Simulation summary

reaction Ni(dmap)* → Ni* + dmap* on Al-terminated NiAl(100), dmap: 1-dimethylamino-2-propoxide | r2SCAN+rVV10//rev-vdW-DF2 (remark: this method puts whole depositions too far uphill) | reaction energy (each species adsorbed separately) 0.30 eV
CH2NH* → CHNH* + H* step on Al-terminated D0₂₃-ZrAl3(110) | optB88-vdW//rev-vdW-DF2 (remark: not checked against measurements) | reaction energy (each species adsorbed separately) 0.08 eV
MgSiO3 in the amorphous state, reaction Si-O + HBr → Si-Br + H-O of one molecule with one Si-O bond, at one 1.64 Å bond of the attacked SiO4 unit, selected for low transition-state energy, the leaving O bound to 2 Si and 1 Mg at 124° and 130° from the bond | PBE0-D3(BJ) on r2SCAN+rVV10 geometries (remark: the same calculation in r2SCAN+rVV10 missed its lab check on reaction energies; a learned potential made the glass; other bonds change too; the search is unsure in glasses with a metal) | reaction energy (from the free gas and the empty glass, negative if favourable) 1.64 eV
CHOH(a) → CH(a) + OH(a) at the Al-terminated Ni2Al3(10-11) surface | optB88-vdW//rev-vdW-DF2 (remark: not checked against measurements) | reaction energy (each species adsorbed separately) -2.81 eV
SiH2Cl–Cl bond-breaking step SiH2Cl2* → SiH2Cl* + Cl* on Si-terminated CoSi2(111) with 0.7 iPr-dad nm⁻² preadsorbed, 1.49 nm² cell, iPr-dad: 1,4-diisopropyl-1,4-diazabutadiene | r2SCAN+rVV10//rev-vdW-DF2 (remark: not checked against measurements) | reaction energy (each species adsorbed separately) -1.06 eV
diamond(001)-2×1 with H on all other surface sites, reaction CH3* + H* → CH4(g) (recombinative desorption) at the two atoms of one dimer (C-CH3 and C-H), 1.01 nm² supercell | ωB97M-V//r2SCAN+rVV10 with a CCSD(T) cluster correction (remark: not checked against measurements) | reaction energy (to the separated products) 3.00 eV | reaction energy (to the adsorbed products, before desorption) 2.84 eV | desorption energy of the gaseous product 0.16 eV
reaction H2O2* → 2 OH* on Rh(111) precovered with 2.5 Me-amd per nm², 1.57 nm² cell, Me-amd: N,N'-dimethylacetamidinate | RPBE//rev-vdW-DF2 (remark: not checked against measurements) | reaction energy (each species adsorbed separately) -2.32 eV
conversion of surface-bound WOF4 and Si(CH3)3 into surface-bound WOF3 and SiF(CH3)3 on W(110) | RPBE//rev-vdW-DF2 (remark: this method puts whole depositions too far uphill) | reaction energy (each species adsorbed separately) -0.85 eV
bare Ta(110), reaction Me* → CH2* + H* (ligand's decomposition on a metal; following CH4 → Me* + H), 1.23 nm² cell | RPBE//r2SCAN+rVV10 (remark: not checked against measurements) | reaction energy -0.54 eV | reaction energy (to the product, at the best site found) -0.79 eV
ring opening of adsorbed cyclo[CCCHCH2CHCCHCH] to CCHCH2CHCCHCHC* on Pt(111) | r2SCAN+rVV10//rev-vdW-DF2 (remark: not checked against measurements) | reaction energy (each species adsorbed separately) -0.81 eV
reaction Ti(N(CH3)2)Cl* → TiCl* + N(CH3)2* on Si/Ti-terminated Ti5Si3(0001) | optB88-vdW//rev-vdW-DF2 (remark: this method puts whole depositions too far uphill; the program warned about an electronic state) | reaction energy (each species adsorbed separately) 0.03 eV
dissociation of adsorbed NH3 into adsorbed NH2 and H on NH-precovered Mo(321) (14.4 NH per nm²), supercell area of 1.11 nm² | RPBE//rev-vdW-DF2 (remark: not checked against measurements; the search may have missed a lower arrangement of the layer) | reaction energy (each species adsorbed separately) -1.20 eV
the reaction N2H4* → 2 NH2* on Ir(211) precovered with 1.6 acac per nm², 1.82 nm² cell, acac: acetylacetonate | r2SCAN+rVV10//rev-vdW-DF2 (remark: not checked against measurements; the layer rearranges into a higher form than its reference, and a lower one may exist; the layer has a lower arrangement that the search missed; the search may have missed a lower arrangement of the layer) | reaction energy (each species adsorbed separately) -2.29 eV
H transfer to the surface (SiH3Cl* → SiH2Cl* + H*) on the Si-terminated Mo3Si(110) slab with a preadsorbed Br layer of 7.4 atoms nm⁻², supercell area of 1.35 nm² | r2SCAN+rVV10//rev-vdW-DF2 (remark: not checked against measurements) | reaction energy (each species adsorbed separately) 0.35 eV
amorphous GeSe2, reaction Ge-Se + HBr → Ge-Br + H-Se of one molecule with one Ge-Se bond, lowest found in a search over such bonds | PBE0-D3(BJ) on r2SCAN+rVV10 geometries (remark: the same calculation in r2SCAN+rVV10 missed its lab check on reaction energies; a learned potential made the glass) | reaction energy (from the free gas and the empty glass, negative if favourable) -0.29 eV
reaction Al(CH3)3* → Al(CH3)2* + CH3* on Al-terminated RuAl(100) precovered with 3.1 (Cp) per nm², supercell area of 1.61 nm² | r2SCAN+rVV10//rev-vdW-DF2 (remark: this method puts whole depositions too far uphill; an adsorbed state may be short-lived) | reaction energy (each species adsorbed separately) 0.11 eV